Calculated properties

At the hybrid DFT (HSE06) level, C14H15Cl2HgN3 (space group P-1) shows a calculated electronic band gap of 2.48 eV.